Calculations on cubic Ta3V3C [No. 227] with r²SCAN yield a Ta 5d PDOS per atom integrated over occupied states of 3.9, a DOS-weighted average of E − EF over occupied Ta 5d states of -2.40 eV, a V 3d PDOS per atom integrated over occupied states of 4.0, a DOS-weighted average of E − EF over occupied V 3d states of -1.51 eV, a C 2p PDOS per atom integrated over occupied states of 3.3 and a DOS-weighted average of E − EF over occupied C 2p states of -4.41 eV.
With r2SCAN+rVV10, we obtain for monoclinic CsAuSiSe3 [No. 12] a Cs 5p PDOS per atom integrated over occupied states of 6.0, an occupied Cs 5p band center relative to the valence band maximum of -8.17 eV, an Au 5d PDOS per atom integrated over occupied states of 9.6, an occupied Au 5d band center relative to the valence band maximum of -3.03 eV, a Si 3p PDOS per atom integrated over occupied states of 2.3 and a Se 4p PDOS per atom integrated over occupied states of 4.6.
With r²SCAN, we obtain for tetragonal Sc2TiAl9 [No. 123] a Sc 3d PDOS per atom integrated over occupied states of 2.2, a DOS-weighted average of E − EF over occupied Sc 3d states of -2.18 eV, a Ti 3d PDOS per atom integrated over occupied states of 3.2, a DOS-weighted average of E − EF over occupied Ti 3d states of -2.04 eV, an Al 3p PDOS per atom integrated over occupied states of 2.2 and a DOS-weighted average of E − EF over occupied Al 3p states of -3.86 eV.
Calculations on triclinic C32H24N2O2 [No. 2] with r2SCAN+rVV10 yield a C 2p PDOS per atom integrated over occupied states of 2.8, an occupied C 2p band center relative to the valence band maximum of -5.32 eV, a H 1s PDOS per atom integrated over occupied states of 0.7, an occupied H 1s band center relative to the valence band maximum of -6.17 eV, an O 2p PDOS per atom integrated over occupied states of 4.1 and an occupied O 2p band center relative to the valence band maximum of -4.93 eV.
Calculations on Zn2NpO2(PO4)2 [C2/m] with r2SCAN+U yield a Zn 3d PDOS per atom integrated over occupied states of 9.9, an occupied Zn 3d band center relative to the valence band maximum of -4.33 eV, a Np 6d PDOS per atom integrated over occupied states of 1.6, an occupied Np 6d band center relative to the valence band maximum of -4.01 eV, a Np 5f PDOS per atom integrated over occupied states of 3.6 and an occupied Np 5f band center relative to the valence band maximum of -1.75 eV.
With r²SCAN, we obtain for hexagonal ScPt2Ga [No. 194] a Ga 4p PDOS per atom integrated over occupied states of 2.3 and a DOS-weighted average of E − EF over occupied Ga 4p states of -3.86 eV.
With r²SCAN, we obtain for orthorhombic YbCoC2 [No. 38] a C 2p PDOS per atom integrated over occupied states of 3.2 and a DOS-weighted average of E − EF over occupied C 2p states of -5.10 eV.
With r²SCAN, we obtain for monoclinic Ba2Hg(BO3)2 [No. 12] a Ba 5p PDOS per atom integrated over occupied states of 5.9, an occupied Ba 5p band center relative to the valence band maximum of -11.01 eV, a Hg 5d PDOS per atom integrated over occupied states of 9.9, an occupied Hg 5d band center relative to the valence band maximum of -5.73 eV, a B 2p PDOS per atom integrated over occupied states of 1.1 and an occupied B 2p band center relative to the valence band maximum of -4.46 eV.
With r²SCAN, we obtain for orthorhombic Gd2YMg3RhIr2 [No. 38] a Gd 5d PDOS per atom integrated over occupied states of 2.3, a DOS-weighted average of E − EF over occupied Gd 5d states of -2.60 eV, a Gd 4f PDOS per atom integrated over occupied states of 7.1, a DOS-weighted average of E − EF over occupied Gd 4f states of -5.19 eV, an Y 4d PDOS per atom integrated over occupied states of 2.1 and a DOS-weighted average of E − EF over occupied Y 4d states of -2.55 eV.
With r²SCAN, we obtain for Zr5Si3Bi [P63/mcm] a Bi 6p PDOS per atom integrated over occupied states of 3.3 and a DOS-weighted average of E − EF over occupied Bi 6p states of -3.84 eV.
With r²SCAN, we obtain for elpasolite Cs2NaLaF6 a F 2p PDOS per atom integrated over occupied states of 5.7 and an occupied F 2p band center relative to the valence band maximum of -0.64 eV.
Calculations on triclinic C12H13ClN2O4 [No. 2] with r2SCAN+rVV10 yield a C 2p PDOS per atom integrated over occupied states of 2.6, an occupied C 2p band center relative to the valence band maximum of -5.76 eV, a H 1s PDOS per atom integrated over occupied states of 0.5, an occupied H 1s band center relative to the valence band maximum of -7.20 eV, an O 2p PDOS per atom integrated over occupied states of 4.8 and an occupied O 2p band center relative to the valence band maximum of -5.04 eV.
Calculations on tetragonal hafnium diarsenide (HfAs2) [No. 140] with r²SCAN yield a Hf 5d PDOS per atom integrated over occupied states of 3.0, a DOS-weighted average of E − EF over occupied Hf 5d states of -3.18 eV, an As 4s PDOS per atom integrated over occupied states of 1.6, a DOS-weighted average of E − EF over occupied As 4s states of -11.18 eV, an As 4p PDOS per atom integrated over occupied states of 3.6 and a DOS-weighted average of E − EF over occupied As 4p states of -3.33 eV.
Calculations on triclinic Mg4In3Bi2 [No. 2] with r2SCAN+rVV10 yield an In 5s PDOS per atom integrated over occupied states of 1.6, a DOS-weighted average of E − EF over occupied In 5s states of -5.07 eV, an In 5p PDOS per atom integrated over occupied states of 2.4, a DOS-weighted average of E − EF over occupied In 5p states of -3.14 eV, a Bi 6s PDOS per atom integrated over occupied states of 1.9 and a DOS-weighted average of E − EF over occupied Bi 6s states of -11.10 eV.
Calculations on BaTeSe3 [P21/c] with r2SCAN+rVV10 yield a Ba 5p PDOS per atom integrated over occupied states of 6.0, a DOS-weighted average of E − EF over occupied Ba 5p states of -12.98 eV, a Te 5s PDOS per atom integrated over occupied states of 1.9, a DOS-weighted average of E − EF over occupied Te 5s states of -11.58 eV, a Te 5p PDOS per atom integrated over occupied states of 3.5 and a Se 4p PDOS per atom integrated over occupied states of 4.7.
Calculations on monoclinic N3H13S2O8 [No. 15] with r2SCAN+rVV10 yield a N 2p PDOS per atom integrated over occupied states of 4.2, an occupied N 2p band center relative to the valence band maximum of -6.66 eV, a H 1s PDOS per atom integrated over occupied states of 0.5, an occupied H 1s band center relative to the valence band maximum of -6.89 eV, a S 3p PDOS per atom integrated over occupied states of 1.2 and an occupied S 3p band center relative to the valence band maximum of -5.67 eV.
With r²SCAN, we obtain for monoclinic Ba5Si4 [No. 12] a Ba 5p PDOS per atom integrated over occupied states of 6.0, a DOS-weighted average of E − EF over occupied Ba 5p states of -14.18 eV, a Si 3p PDOS per atom integrated over occupied states of 3.8 and a DOS-weighted average of E − EF over occupied Si 3p states of -1.89 eV.
Calculations on La2NiPd3Sb4 [P-4m2] with r²SCAN yield a Pd 4d PDOS per atom integrated over occupied states of 9.3, a DOS-weighted average of E − EF over occupied Pd 4d states of -3.67 eV, a Sb 5s PDOS per atom integrated over occupied states of 1.6, a DOS-weighted average of E − EF over occupied Sb 5s states of -9.91 eV, a Sb 5p PDOS per atom integrated over occupied states of 3.5 and a DOS-weighted average of E − EF over occupied Sb 5p states of -3.62 eV.
With r2SCAN+rVV10, we obtain for monoclinic K2MgZn2Se4 [No. 12] a K 3p PDOS per atom integrated over occupied states of 6.0, an occupied K 3p band center relative to the valence band maximum of -13.61 eV, a Zn 3d PDOS per atom integrated over occupied states of 10, an occupied Zn 3d band center relative to the valence band maximum of -6.52 eV, a Se 4p PDOS per atom integrated over occupied states of 5.3 and an occupied Se 4p band center relative to the valence band maximum of -1.97 eV.
Calculations on tetragonal ScPdGa5 [No. 123] with r²SCAN yield a Ga 4p PDOS per atom integrated over occupied states of 2.0 and a DOS-weighted average of E − EF over occupied Ga 4p states of -4.02 eV.
Calculations on tetragonal LaPdAl6 [No. 123] with r²SCAN yield an Al 3p PDOS per atom integrated over occupied states of 2.1 and a DOS-weighted average of E − EF over occupied Al 3p states of -3.34 eV.
With r²SCAN, we obtain for cubic Ti6ZnBi [No. 200] a Ti 3d PDOS per atom integrated over occupied states of 3.0, a DOS-weighted average of E − EF over occupied Ti 3d states of -1.25 eV, a Zn 3d PDOS per atom integrated over occupied states of 9.9, a DOS-weighted average of E − EF over occupied Zn 3d states of -6.99 eV, a Bi 6s PDOS per atom integrated over occupied states of 1.6 and a DOS-weighted average of E − EF over occupied Bi 6s states of -12.29 eV.
With r²SCAN, we obtain for trigonal Sc3AuZn2 [No. 164] a Sc 3d PDOS per atom integrated over occupied states of 2.1, a DOS-weighted average of E − EF over occupied Sc 3d states of -1.88 eV, an Au 5d PDOS per atom integrated over occupied states of 9.5, a DOS-weighted average of E − EF over occupied Au 5d states of -5.31 eV, a Zn 3d PDOS per atom integrated over occupied states of 9.9 and a DOS-weighted average of E − EF over occupied Zn 3d states of -7.34 eV.
Calculations on hexagonal SmCuIn [No. 189] with r²SCAN yield a Sm 5d PDOS per atom integrated over occupied states of 2.3, a DOS-weighted average of E − EF over occupied Sm 5d states of -2.02 eV, a Cu 3d PDOS per atom integrated over occupied states of 9.7, a DOS-weighted average of E − EF over occupied Cu 3d states of -3.22 eV, an In 5s PDOS per atom integrated over occupied states of 1.2 and a DOS-weighted average of E − EF over occupied In 5s states of -5.77 eV.